Calculated properties

Formula	Case	Theory	Remark	Result
Zn on Hf's site near the interface of amorphous HfO2 on amorphous InGa3Zn2O8	2.5 Å into the amorphous HfO2 from interface 2, at a site bonded to 6 O	HSE06	one site in one model; a metastable level; includes a wider rearrangement of the stack; involves a charge at which the stack's own anions bond to each other; this method missed its lab check	(+2/+1) charge transition level above the a-InGa3Zn2O8 VBM 1.72 eV; trap depth below the conduction band of amorphous InGa3Zn2O8, +2/+1 transition 1.14 eV; (+2/+1) charge transition level above the a-HfO2 VBM 1.63 eV; trap depth below the conduction band of amorphous HfO2, +2/+1 transition 3.92 eV
substitutional nitrogen (N_O) with additional hydrogen near the a-Al2O3/a-InGa3Zn2O8 heterointerface	d_int = 6.3 Å (in a-InGa3Zn2O8, from interface #1)	HISS	one site in one model; a metastable level in HSE06; the same calculation in HSE06 missed its lab check	(+1/0) charge transition level above the a-InGa3Zn2O8 VBM 1.96 eV